interstitial H in amorphous In-Ga-Zn oxide (In:Ga:Zn = 2:3:1), 174-atom sample no. 7, Fermi level at the conduction band minimum, against ½H2 by DD-PBE0 (remark: a learned potential made the glass; the activation energy is too high, to judge by measurements) -> lowest formation energy plus long-range migration barrier (charge +1) 0.76 eV
wurtzite Al0.83Sc0.17N alloyed with Ga at 16.7% of the cation sites, 0 GPa, one Al32Sc8Ga8N48 quasirandom supercell, lowest of the unconstrained ferroelectric switching paths found, 48 formula units by r2SCAN+rVV10 (remark: not checked against measurements) -> switching barrier 79.7 meV per formula unit
benzene adsorbed on Co(0001), with a full layer of H in fcc hollows, coverage 1.19 per nm², intact by vdW-DF2 (remark: not checked against measurements) -> adsorption energy (negative if bound) -0.43 eV
bare NiAl(110), surface Al atom (bonded to 6 Ni and 3 Al, and to Cl of the adsorbate; 0.1 Å above the adsorbate-free surface's top heavy atom; one of 4 alike) beside intact adsorbed ZrCl4, coverage 1.08 per nm² by r2SCAN+rVV10 -> shortest bond length Al-Ni 2.47 Å, longest bond length Al-Ni 2.63 Å, shortest bond length Al-Al 2.87 Å, longest bond length Al-Al 3.00 Å, bond length Al-Cl (to the adsorbate) 2.54 Å
hydroxylated low-cristobalite SiO2(101) with 4.9 non-geminal silanols per nm², after 1.2 HF per nm² have adsorbed, surface unit cell of 1.63 nm² by r2SCAN+rVV10 -> mean Bader charge (added F bonded to 1 Si) -0.87 e, mean F-Si bond length (added F bonded to 1 Si) 1.586 Å
hydrogen-passivated germanium (110) surface outside the reaction site, reaction PH2C(CH3)3(g) → PHC(CH3)3* + H* (dissociative adsorption) at two bonded surface atoms (bare Ge and bare Ge), surface cell area 1.36 nm² by rev-vdW-DF2//r2SCAN+rVV10 (remark: not checked against measurements) -> adsorption energy before reaction (negative if bound) -1.12 eV, reaction energy (from the separated reactants to the product) -1.04 eV
Sb⁻ + SiH3 channel in DEA to Sb(SiH3) in the gas phase by ωB97M-V//ωB97X-D3(BJ) (remark: not checked against measurements) -> thermochemical threshold energy at 0 K 1.18 eV
freestanding (001)-oriented Hf0.5Zr0.5O2 thin film 6 cation layers thick, cut from the ferroelectric orthorhombic Pca2_1 phase, spontaneous polarization along c, Hf/Zr/Hf/Zr plane sequence, 4 H2O/26 Å² adsorbed on each face, 1 H⁺/26 Å² shifted from the + face to the − face by one-shot HSE06 on r2SCAN+rVV10 orbitals and geometries (remark: not checked against measurements; some molecules are loosely bound and turn easily; sensitive to the arrangement of H; the k-mesh can miss a band edge) -> ionisation energy (polarization's positive face) 7.34 eV, ionisation energy (polarization's negative face) 7.49 eV, electron affinity (polarization's positive face) 1.50 eV, electron affinity (polarization's negative face) 1.66 eV, calculated band gap (counting any surface states) 5.83 eV